Simulation summary

PBEsol on r2SCAN+rVV10 geometries gives a free-standing (101)-oriented anatase TiO2 film (I41/amd, 6 cation layers thick) (2×1 cell with bare faces: 2 Al substituted for Ti, 1 V_O, 39 Å² cell, dopant layer = 2nd cation layer from the surface) (remark: not checked against measurements) a solution energy (taking up corundum and giving off rutile TiO2) of 0.826 eV per Al and a change on doping in the vacuum-level step (face near the dopants minus far face) of 0.11 eV.